| Compound | Symmetry | System | Method | Remark | Result |
|---|---|---|---|---|---|
| At1 N1 Th1 | P4/nmm | sheet, 2 layers | HSE06+D3(BJ) | - | calculated band gap 3.63 eV |
| ordered GaP$_{0.2}$As$_{0.8}$ | I$\bar{4}$m2 | - | DFT (PBEsol) | - | bulk modulus 72 GPa |
| Ta4W5 | P-3m1 | (10-10) surface, 7.8 Å film | r2SCAN meta-GGA | - | surface energy 3.53 J/m² |
| Co1 Ta2 | I4/mcm | Ti$_{\mathrm{Ta}}$ center, 1 in 16 | MACE-MPA-0 (machine-learned potential) | - | substitution energy 0.02 eV |
| Au7 Ba1 Pd5 | C2 | v$_{\mathrm{Au}}^{×}$ center (next to 7 Au, 1 Ba and 6 Pd), 26-atom cell | vdW-DF2 | - | density of states within about 0.4 eV of the Fermi level 0.520 states/eV per atom |
| Fe3Pd5 | P4/mmm | Cu substituting for Fe (site 1 of 2), 16.7% Cu | PBEsol+DMFT | - | largest lasting moment of a d shell in the paramagnet 2.924 μB; largest instantaneous moment of a d shell 3.039 μB |
| La5 O12 Ti2 | C2/m | v$_{\mathrm{Ti}}^{×}$ center, 38-atom cell | r2SCAN meta-GGA | - | mean outward shift of the defect site's first shell of neighbours 0.406 Å; largest shift of a host atom 0.674 Å |
| Sn2Ge3SeTe4 | Imm2 | - | r2SCAN meta-GGA | doubtful: it includes the strain energy of another functional's geometry | formation energy -0.10 eV per atom |
| HfRhPdSn | F-43m | - | r2SCAN meta-GGA | - | formation energy -0.74 eV per atom |
| Ba1 Ni1 Si1(001) surface | Cmce | 3.8 Å film | r2SCAN meta-GGA | - | electron affinity 3.80 eV |
| Ir5 Ti1 | Cmmm | Ir$_{\mathrm{Ti}}^{×}$ center, 36-atom cell, Ir-rich | HSE06 hybrid DFT | doubtful: it includes the strain energy of another functional's geometry | formation energy 0.26 eV |
| Se6 Ti2 Zr1 | C2/m | sheet, 1 layer | DFT-LDA | - | density of states within about 0.2 eV of the Fermi level 0.271 states/eV per atom |